DFT results

Task: estimate the r2SCAN+rVV10 result for Li5NI2 (space group Immm, #71).
Answer: theoretical bandgap energy 2.82 eV

Q: What does HSEsol give for BaK2GeSe4 (space group I-42m, #121)?
A: The theoretical bandgap energy is 2.72 eV.

Q: What does r2SCAN give for CsK2Au3Sb2 (space group R-3m)?
A: The theoretical bandgap energy is 1.22 eV.

Q: What does HSE06 give for Ta3Ac2K3O12 (space group R3, #146)?
A: The theoretical bandgap energy is 4.95 eV.

Q: What does HSE06 give for AlBi2Se2BrCl4 (space group P-1, #2)?
A: The theoretical bandgap energy is 1.83 eV.

Q: What does HSE06 with spin-orbit coupling give for Nb3TaLu4O16 (space group P2, #3)?
A: The theoretical bandgap energy is 5.20 eV.

Task: estimate the r2SCAN+rVV10 result for ReAu2Cl6 (space group C2/m, #12).
Answer: theoretical bandgap energy 1.44 eV

Task: estimate the r2SCAN result for Os4AcYP4 (space group P4/mmm, #123).
Answer: theoretical bandgap energy 0.00 eV

Q: What does DD-r2SCANH with spin-orbit coupling give for ScCsH2As2O8 (space group P2_1/c, #14)?
A: The theoretical bandgap energy is 8.08 eV.

Q: What does HSE06 give for LiF (space group Amm2, #38)?
A: The theoretical bandgap energy is 8.37 eV.
In the lab, LiF (Fm-3m) shows a band gap of 14.2 eV.

Q: What does r2SCAN give for FeGe2N4 (space group I-42d, #122)?
A: The theoretical bandgap energy is 0.00 eV.

Task: estimate the HSEsol result for Bi2Mg2Ba (space group P-3m1, #164).
Answer: theoretical bandgap energy 1.14 eV

Task: estimate the r2SCAN result for RbInSn2Se6 (space group P1).
Answer: theoretical bandgap energy 1.70 eV

Q: What does r2SCAN give for Li2NiF6 (space group P42/mnm)?
A: The theoretical bandgap energy is 2.12 eV.

Task: estimate the r2SCAN+D3 result for NaOH (space group Ama2, #40).
Answer: theoretical bandgap energy 4.61 eV

Q: What does HSE06 give for CoLiK2H6 (space group Fm-3m, #225)?
A: The theoretical bandgap energy is 4.11 eV.